Simulation summary

| Formula | Space group | Theory | Remark | Highest phonon wavenumber at q = 0 (without LO–TO splitting) [1/cm] |
|---|---|---|---|---|
| KHfF5 | #2 | r²SCAN | without LO-TO splitting | 598 |
| LuRhF6 | #148 | r²SCAN | without LO-TO splitting | 615 |